Simulation summary

Formula & Space group & System & Method & Result \\
\hline
In$_2$Ga$_2$N$_3$Sb & R3m & P = 8 GPa & HSE & average DOS within approximately ±0.2 eV of the Fermi level 0.079 states/eV per atom \\
MoNi2 & P6/mmm & - & LAK & average DOS within approximately ±0.2 eV of the Fermi level 0.862 states/eV per atom; average v$_F$ 4.079 10⁵ m/s \\